DFT (LDA) run on B1 CaO finished: incompressibility = 128 GPa; vs measured: bulk modulus 111 GPa (halite, static compression)
BEEF-vdW run on monoclinic Cu4BeZnGe2Se6Te2 (space group Pm), biaxial ε_∥ = -0.8%, (001) plane finished: ΔE vs. the undeformed cell = 1.082 meV atom⁻¹, average in-plane normal stress (+ tensile, − compressive) = -0.872 GPa
DFT-PBEsol run on tetragonal BaSrFe2O6 (space group P4/mmm), spin spiral, turn angle 120° (remark: doubtful) finished: magnetic moment = 0.0 μ_B/atom
MS0 run on orthorhombic LaPt2P (space group Cmmm) finished: average volume per atom = 19 Å³/atom
DFT-PBEsol run on tetragonal V5MoSi2 (space group P-4m2) finished: enthalpy of formation = -0.5 eV atom⁻¹
PET-OMat-S (machine-learned potential) run on monoclinic YSc2Al2N5 (space group C2/m) finished: average volume per atom = 11 Å³/atom
WC run on tetragonal GdCo2Ge2 (space group I4/mmm), [001], [100] shear strain component = +4.5% finished: electronic DOS in a window of about ±0.4 eV centered on the Fermi energy = 0.730 states/eV per atom, maximum local spin moment = 6.954 μ_B
hybrid DFT (HSE06) run on Hf3NbCN3 (space group Amm2), -1% biaxial strain in the (001) plane finished: electronic DOS in a window of about ±0.2 eV centered on the Fermi energy = 0.244 states/eV per atom, ΔE vs. the undeformed cell = 5.076 meV atom⁻¹, average in-plane normal stress (+ tensile, − compressive) = -7.305 GPa